DFT results

compound & symmetry & system & functional & remark & result \\
\hline
NiAg & P-6m2, hexagonal & - & EAM (force field) & - & G$_H$ 36.25 GPa; VRH Young's modulus 99.24 GPa; elastic constant C$_{11}$ 177.2 GPa; elastic constant C$_{12}$ 110.6 GPa; elastic constant C$_{13}$ 89.11 GPa; elastic constant C$_{33}$ 201.5 GPa \\
La2Ba2CuO6 & I4/mmm & - & MACE-MPA-0 (machine-learned potential) & - & K$_0$ 93 GPa \\
BiSbTe$_2$ & P3m1, trigonal & - & PBE+D3(BJ) & - & calculated density 7.509 g/cm^3; mean nearest-neighbor separation 3.058 angstrom; unit cell dimension a 4.362 angstrom; unit-cell edge length c 23.59 angstrom; avg. 1NN shell distance (Sb site) 3.073 angstrom \\
ZnIn$_2$SiO$_6$ & R-3, rhombohedral & - & LDA & - & electron effective mass m* 0.21 mₑ \\
GaSBr & Pmmn & -2.4% uniaxial strain along [010] & PBE+D3(BJ) & - & lowest optical phonon frequency at Γ (imaginary shown as negative) 66.74 cm⁻¹; ε$_∞$ (isotropic average) 6.360; direction-averaged n(0) 2.522 \\
InSb$_3$Se$_2$Te$_4$ & Pm, monoclinic & - & PBE & doubtful: it includes the strain energy of another functional's geometry & formation energy -0.2 eV atom⁻¹ \\
TiVSi$_4$ & Amm2, orthorhombic & uniaxial [001] strain of +1.5% & PBE & - & unit cell dimension a 3.563 angstrom; lattice parameter b 3.481 angstrom; unit-cell edge length c 13.46 angstrom; calculated density 4.199 g/cm^3; mean nearest-neighbor separation 2.486 angstrom; minimum distance from Si to its nearest neighbors 2.401 angstrom \\
ordered SnGe$_2$Ta$_{0.5}$Nb$_{1.5}$Sb & I4mm, tetragonal & - & SevenNet-l3i5 (machine-learned potential) & without LO-TO splitting & ω$_{max}$(Γ) 284 cm⁻¹ \\
ordered Ru$_3$Ge$_{0.5}$Si$_{0.5}$ & P4/mmm, tetragonal & - & PET-OMat-S (machine-learned potential) & - & volume per atom 14 Å³/atom \\
FeS (iron(II) sulfide) & P6$_3$/mmc, hexagonal & - & PBEsol & - & N(E) within ~0.2 eV of E$_F$ 1.024 states/eV per atom; mean carrier speed at the Fermi energy 2.622 10⁵ m/s \\
Co$_{10}$NiCu & P3m1, trigonal & (0001) biaxial strain, ε = +1.6% & PBE & - & out-of-plane strain ε$_⊥$ for the (0001) orientation -0.880 % \\
BiSbSTe2 & R3m & -2.4% biaxial strain in the (0001) plane & PBE+D3(BJ) & - & electron effective mass m* 0.14 mₑ \\